Crystal	Space group	System	Theory	Remark	Result
Si40C44H60 model of a-SiC:H at 42 at% H	-	one He atom, at one cell's lowest site, centred 2.89 Å from the nearest atom of the undisturbed glass, closest contact He to H 2.89 Å	rev-vdW-DF2 on r2SCAN+rVV10 geometries	not checked against measurements; the glass is a bond-switching model	insertion energy (from the gas phase, negative when bound) -0.07 eV
GaN (gallium nitride)	P63mc	(10-10) IDB*, repeated every 30 Å	HSE06 on r2SCAN geometries	not checked against measurements; a shift away from the gap comes only from the repetition	computed decrease in band gap -0.001 eV; valence-band offset relative to the perfect crystal (positive when the edge is higher) 0.011 eV; E_CBM − E_CBM(perfect crystal) 0.013 eV
O-site N in amorphous In-Zn mixed oxide ([In]:[Zn] = 5:1)	-	at an O site originally bonded to In at 2.04 Å, In at 2.07 Å, In at 2.11 Å	DD-PBE0	a learned potential made the glass; not checked against measurements, and a related check on crystals missed; a single hole may be bound too weakly; one site in one model	charge-state transition level (1+/0) under the CBM 0.19 eV; charge-state transition level (0/1-) under the CBM 0.15 eV; charge-state transition level (1+/0) referenced to the VBM 2.28 eV; charge-state transition level (0/1-) referenced to the VBM 2.33 eV
bare Ru(0001)	-	C atom (bonded to 3 H and Hf; one of 2 alike) of intact adsorbed HfCp2Me2, coverage 0.99 per nm²	PBEsol ΔSCF on r2SCAN+rVV10 geometries	not checked against measurements; at best metastable, as a reacted form is lower; the hole is probably overscreened in this small cell; a charge-transfer final state, so the main line may lie higher	core-level C 1s binding-energy shift (relative to C bonded to 3 H and Hf in gaseous HfCp2Me2, after adding the adsorbate-free surface's work function) 0.24 eV
elementary step *CH2 → *CH + *H on tetragonal-phase MoSi2(110) with mixed Mo/Si termination	-	-	harmonic transition-state theory on RPBE//rev-vdW-DF2	-	log₁₀ of the forward rate constant k_f (s⁻¹) at 200 °C 11.7; log₁₀ of the forward rate constant k_f (s⁻¹) at 300 °C 12.0; log₁₀ of the forward rate constant k_f (s⁻¹) at 400 °C 12.2; base-10 logarithm of the per-site reverse rate constant in s⁻¹ at 300 °C and unit coverages 7.2
gas-phase reaction Ba(MeCp)2 → Ba(MeCp) + MeCp	-	-	ωB97M(2)//PBE0-D3(BJ)	not checked against measurements	DH_298 (bond dissociation enthalpy) 360.5 kJ/mol
Cu2O(100) with 5.6 bridging OH per nm² (a model of copper's native oxide) versus amorphous SiO2 with 4.1 OH per nm²	-	initial uptake of tricarbonyl(trimethylenemethane)ruthenium after the inhibitor acetylacetone (enol) (100 Pa; a full layer wherever it stays), precursor at 10 Pa	transition-state theory on optB88-vdW//r2SCAN+rVV10 (no better than guessing on published processes)	r2SCAN+rVV10 missed its lab check on sticking probabilities; first steps on ideal surfaces, not a film's selectivity; one patch of a glass that a learned potential made; the limits are for a further step that takes 1 s or no time; the reference surface relaxed to a lower form; the slab has a lower form; this approach missed its lab check on selectivity; uptake on oxidised Cu is rough	lower limit of log10 of the uptake rate on oxidized Cu over that on SiO2 at 250 °C -16.7; lower limit of log10 of the uptake rate on oxidized Cu over that on SiO2 at 350 °C -13.9; upper limit of log10 of the uptake rate on oxidized Cu over that on SiO2 at 250 °C -14.4; upper limit of log10 of the uptake rate on oxidized Cu over that on SiO2 at 350 °C -10.0
a-Al2O3 with a surface OH coverage of 7.2 per nm²	-	HCOOH adsorbed, 1.11 nm² cell	transition-state theory on rev-vdW-DF2//r2SCAN+rVV10	not checked against measurements; includes a surface proton's move; one patch of a glass that a learned potential made; the slab has a lower form	molecular desorption activation energy from the local Arrhenius slope at 250 °C 1.09 eV; lg(k_des/s⁻¹), molecular desorption, T = 150 °C 4.6; lg(k_des/s⁻¹), molecular desorption, T = 250 °C 7.1; lg(k_des/s⁻¹), molecular desorption, T = 350 °C 8.8; lg(k_des/s⁻¹), molecular desorption, T = 450 °C 10.0
single W atom on freestanding pristine monolayer 1H-MoSe2	-	-	RPBE on r2SCAN+rVV10 geometries	the same calculation in r2SCAN+rVV10 missed its lab check; the top is a crossing of two electronic states	energy of the transition state for crossing the sheet, with the free atom as zero -0.81 eV
O2 adsorbed on Ge(100)-(2×1), with one Cl on each dimer atom	-	coverage 0.78 per nm², intact	RPBE-D3//r2SCAN+rVV10	not checked against measurements; distant slab atoms move, so it may depend on the cell's size; at best metastable, as a reacted form is lower in r2SCAN+rVV10; a bond of the surface opens	adsorption energy, negative when adsorption is favourable 0.05 eV
ZnO (wurtzite), Mg content 16.7% of cation sites	-	(0001) film at +2% biaxial strain, one quasi-random Zn40Mg8O48 cell	DFT-PBEsol	the same calculation in r2SCAN+rVV10 missed its lab check	electronic dielectric constant in the basal plane 4.60; ε_zz^∞ (z ∥ c) 4.65
uncovered (111) face of rhodium	-	C atom (in C8H10O2Ru; bonded to 2 H, C and Ru; one of 2 alike) of the adsorbed product of the step Ru(dmbd)(CO)3 → Ru(dmbd)(CO)2* + CO* (dmbd = 2,3-dimethylbutadiene), coverage 1.01 per nm²	r2SCAN ΔSCF on r2SCAN+rVV10 geometries	not checked against measurements; the product may have lower forms; a charge-transfer final state, so the main line may lie higher	core-level C 1s binding-energy shift (relative to C bonded to 2 H, C and Ru in gaseous Ru(dmbd)(CO)3, after adding the adsorbate-free surface's work function) -1.39 eV; final-state (screening) part of the C 1s shift (relative to C bonded to 2 H, C and Ru in gaseous Ru(dmbd)(CO)3, after adding the adsorbate-free surface's work function) -2.08 eV
gaseous OsBr4	-	name: osmium tetrabromide	PBE0-D3(BJ)//ωB97X-D3(BJ)	a ground state's spin is unsure	electronic energy of the quintet relative to the singlet -0.02 eV; S–T gap E_triplet − E_singlet (without ZPVE) 0.24 eV
gaseous InMe2(OMe)	-	name: methoxodimethylindium	B2GP-PLYP-D3(BJ)//ωB97X-D3(BJ)	not checked against measurements	VIE 9.18 eV; adiabatic IP 8.29 eV; EA_ad 0.46 eV; anion vertical electron detachment energy (VEDE) 1.30 eV
HCHO* ⟶ CH2* + O* dissociation on the mixed Ru/Si-terminated (110) facet of RuSi (CsCl type)	-	-	rev-vdW-DF2	this method missed its lab check	E_TS − E_IS, with the adsorbed reactant as initial state 0.90 eV; saddle-point energy with respect to the gaseous reactant -0.07 eV
alpha-quartz SiO2	P3221	N on O's site next to interstitial Cu, charge 0, atom: N with 2 Si at 1.66 Å and 1 Cu at 1.84 Å, part of the defect	DFT-r2SCAN	-	ground-state partial charge on nitrogen from Bader analysis -2.12 e